First-principles data

Task: estimate the r2SCAN+rVV10 result for Cu3SbSe4 (I-42m, #121).
Answer: single-crystal elastic constant C33 87.4 GPa, single-crystal elastic constant C44 32.6 GPa and single-crystal elastic constant C66 30.8 GPa

Task: estimate the PBE+D3 result for NaInO2 (R-3m, #166).
Answer: mean atomic volume 12.5 A^3/atom

When MgCu2 (Fd-3m) is measured, the formation enthalpy is -0.117 eV/atom (MgCu2 type (C15), 298 K).
Q: What does BLYP give for MgCu2 (Fd-3m)?
A: The formation enthalpy is -0.20 eV per atom.

Q: What does r2SCANh give for rhombohedral perovskite CsGeBr3 (geometry from r2SCAN plus rVV10 nonlocal correlation)?
A: The theoretical minimum vertical gap between the valence and conduction bands is 1.64 eV.